First-principles data

tritin tetroxide (Sn3O4) (P21/c, no. 14), Ta_{Sn} center (3-fold site), 1 in 12; r2SCAN+rVV10; mean dopant–neighbour distance over the 3 closest atoms: 1.875 Å; relative change in mean atomic volume: 5.374 %
BaSi2 (Pnma), Mo substituting for Si (site 1 of 3), 1 in 16; PBEsol; mean dopant–neighbour distance over the 3 closest atoms: 2.516 Å; relative change in mean atomic volume: -3.604 %
NbSn4S6Se4 (P3m1, no. 156), Bi_{Se} center (site 3 of 4), 1 in 12; r2SCAN+D3(BJ); mean dopant–neighbour distance over the 3 closest atoms: 2.862 Å; relative change in mean atomic volume: 2.191 %
CaH4SeO6 (C2/c, no. 15), S_{O} center (next to 2 H and 1 Se), 1 in 12; r2SCAN (remark: doubtful: two programs disagree under PBEsol); mean dopant–neighbour distance over the 3 closest atoms: 2.331 Å
Zr3FeSi3 (C2/m, no. 12), Ni_{Si} center (next to 3 Fe), 1 in 18; PBEsol (remark: doubtful: the result may have an error that comes from the set-up or the analysis); mean dopant–neighbour distance over the 3 closest atoms: 2.294 Å